First-principles data

Crystal & Space group & Case & Theory & Remark & Result \\
\hline
CaO$_{12}$Pb$_3$Zr$_4$ & P1 & V$_{\mathrm{Zr}}^{0}$ (site 3 of 4), 40-atom supercell & HSE & - & mean outward shift of the defect site's first shell of neighbours 0.286 Å; largest shift of a host atom 0.774 Å \\
AgCl$_6$CrRb$_2$ & Fm-3m & Rb$_{\mathrm{Ag}}^{0}$, 40-atom supercell & r²SCAN & - & mean outward shift of the defect site's first shell of neighbours 0.162 Å; largest shift of a host atom 0.624 Å \\
Ag$_4$Lu & C2/m & Lu$_{\mathrm{Ag}}^{0}$, 30-atom supercell & r²SCAN & - & mean outward shift of the defect site's first shell of neighbours 0.054 Å; largest shift of a host atom 0.185 Å \\
Al$_7$Cu & P4/mmm & Cu$_{\mathrm{Al}}^{0}$ (site 3 of 4), 32-atom supercell & r²SCAN & - & mean outward shift of the defect site's first shell of neighbours -0.036 Å; largest shift of a host atom 0.055 Å \\
Ni$_5$SiTi & P4/mmm & Ni$_{\mathrm{Ti}}^{0}$, 28-atom supercell & r²SCAN & - & mean outward shift of the defect site's first shell of neighbours -0.026 Å; largest shift of a host atom 0.038 Å \\
AlB$_2$GaP$_4$ & Cm & V$_{\mathrm{B}}^{0}$ (site 1 of 2), 32-atom supercell & r²SCAN & - & mean outward shift of the defect site's first shell of neighbours 0.034 Å; largest shift of a host atom 0.135 Å \\
Au3Al2 & R-3m & neutral Au vacancy (12-fold site), 35-atom cell & r²SCAN & - & mean outward shift of the defect site's first shell of neighbours -0.012 Å; largest shift of a host atom 0.151 Å \\
B$_4$InP$_5$ & Cm & In$_{\mathrm{P}}^{0}$ (next to 3 B), 30-atom supercell & r²SCAN & - & mean outward shift of the defect site's first shell of neighbours 0.280 Å; largest shift of a host atom 0.330 Å \\
Cu$_4$Mg$_5$Rh & P4/mmm & V$_{\mathrm{Mg}}^{0}$ (site 3 of 3), 40-atom supercell & r²SCAN & - & mean outward shift of the defect site's first shell of neighbours -0.140 Å; largest shift of a host atom 0.410 Å \\
Ge$_5$SiSn$_4$ & Cm & Si$_{\mathrm{Ge}}^{0}$ (site 5 of 5), 30-atom supercell & r²SCAN & - & mean outward shift of the defect site's first shell of neighbours -0.039 Å; largest shift of a host atom 0.040 Å \\
Cd$_4$SeTe$_3$ & Pm & Cd$_{\mathrm{Te}}^{0}$ (site 4 of 6), 32-atom supercell & r²SCAN & - & mean outward shift of the defect site's first shell of neighbours -0.096 Å; largest shift of a host atom 1.436 Å \\
HfV3O8 & Cm & neutral V vacancy (site 1 of 3), 36-atom cell & r²SCAN & doubtful: the result may have an error that comes from the set-up or the analysis & mean outward shift of the defect site's first shell of neighbours 0.179 Å \\
Co$_3$Fe$_3$Ni$_2$Pt$_2$ & P4mm & Co$_{\mathrm{Pt}}^{0}$ (next to 8 Ni and 4 Pt), 40-atom supercell & GGA-PBEsol & - & mean outward shift of the defect site's first shell of neighbours -0.073 Å; largest shift of a host atom 0.180 Å \\
S$_3$SeSnZr & Imm2 & S$_{\mathrm{Se}}^{0}$, 24-atom supercell & r²SCAN & - & mean outward shift of the defect site's first shell of neighbours -0.019 Å; largest shift of a host atom 0.111 Å \\
CrIr2Rh & P4/mmm & neutral Ir-on-Cr antisite, 32-atom cell & r²SCAN & - & mean outward shift of the defect site's first shell of neighbours 0.002 Å; largest shift of a host atom 0.021 Å \\
WMoCrC3 & P3m1 & neutral Cr vacancy, 24-atom cell & r²SCAN & - & mean outward shift of the defect site's first shell of neighbours 0.104 Å; largest shift of a host atom 0.110 Å \\
CTaTi & P3m1 & Ti$_{\mathrm{Ta}}^{0}$, 27-atom supercell & r²SCAN & - & mean outward shift of the defect site's first shell of neighbours 0.000 Å; largest shift of a host atom 0.023 Å \\
AlAs$_2$Ga$_3$N$_2$ & Pm & V$_{\mathrm{N}}^{0}$ (next to 2 Al and 2 Ga), 32-atom supercell & r²SCAN & - & mean outward shift of the defect site's first shell of neighbours -0.209 Å; largest shift of a host atom 1.743 Å \\
CaGa$_4$ & P-1 & V$_{\mathrm{Ga}}^{0}$ (site 1 of 2), 25-atom supercell & r²SCAN & - & mean outward shift of the defect site's first shell of neighbours -0.078 Å; largest shift of a host atom 0.148 Å \\
BiIn$_2$Te & R-3m & V$_{\mathrm{In}}^{0}$, 28-atom supercell & r²SCAN & - & mean outward shift of the defect site's first shell of neighbours -0.210 Å; largest shift of a host atom 0.506 Å \\
PtSc$_3$Si$_2$Zn$_3$ & P31m & V$_{\mathrm{Sc}}^{0}$, 27-atom supercell & r²SCAN & - & mean outward shift of the defect site's first shell of neighbours -0.024 Å; largest shift of a host atom 0.099 Å \\
Ag$_2$Ca$_3$Pd$_7$ & C2/m & V$_{\mathrm{Ca}}^{0}$ (16-fold site), 36-atom supercell & r²SCAN & - & mean outward shift of the defect site's first shell of neighbours -0.086 Å; largest shift of a host atom 1.022 Å \\
Mg$_2$N$_4$SiSn & P2$_1$ & V$_{\mathrm{Mg}}^{0}$ (site 2 of 2), 32-atom supercell & HSE & - & mean outward shift of the defect site's first shell of neighbours 0.120 Å; largest shift of a host atom 0.204 Å \\
Ca$_3$SrZn & Cm & V$_{\mathrm{Ca}}^{0}$ (site 3 of 6), 30-atom supercell & r²SCAN & - & mean outward shift of the defect site's first shell of neighbours 0.304 Å; largest shift of a host atom 0.312 Å \\
Pt$_6$Rh$_2$Ru & C2/m & V$_{\mathrm{Ru}}^{0}$, 36-atom supercell & r²SCAN & - & mean outward shift of the defect site's first shell of neighbours -0.023 Å; largest shift of a host atom 0.046 Å \\
Ca$_2$O$_8$Ru$_3$ & C2/m & V$_{\mathrm{Ca}}^{0}$, 26-atom supercell & GGA-PBEsol & - & mean outward shift of the defect site's first shell of neighbours 0.069 Å; largest shift of a host atom 0.176 Å \\
Ag$_3$CuPd$_{12}$ & P4/mmm & Pd$_{\mathrm{Ag}}^{0}$ (site 1 of 2), 32-atom supercell & r²SCAN & - & mean outward shift of the defect site's first shell of neighbours -0.015 Å; largest shift of a host atom 0.023 Å \\
MoSi$_8$VW$_2$ & P4/mmm & W$_{\mathrm{V}}^{0}$, 48-atom supercell & r²SCAN & - & mean outward shift of the defect site's first shell of neighbours 0.033 Å; largest shift of a host atom 0.037 Å \\
AlInO$_4$Zn & Cmcm & In$_{\mathrm{Zn}}^{0}$, 28-atom supercell & r²SCAN & - & mean outward shift of the defect site's first shell of neighbours 0.100 Å; largest shift of a host atom 0.169 Å \\
SrPdTe & P-6m2 & neutral Te vacancy (site 2 of 2), 36-atom cell & r²SCAN & - & mean outward shift of the defect site's first shell of neighbours -1.151 Å; largest shift of a host atom 1.202 Å \\
Ge$_5$NiPt$_4$Ti$_5$ & Cm & V$_{\mathrm{Ti}}^{0}$ (site 3 of 5), 45-atom supercell & r²SCAN & - & mean outward shift of the defect site's first shell of neighbours -0.041 Å; largest shift of a host atom 0.053 Å \\
Sc6ReO12 & R-3 & neutral O vacancy (3-fold site), 38-atom cell & HSE & - & mean outward shift of the defect site's first shell of neighbours 0.180 Å; largest shift of a host atom 0.674 Å \\